Q: What does r²SCAN+D3(BJ)-ATM give for calcium on the magnesium site (CaMg) in SrMgTiPt2 in No. 119 (1/5 substitution)?
A: The substitutional energy is 0.7 eV.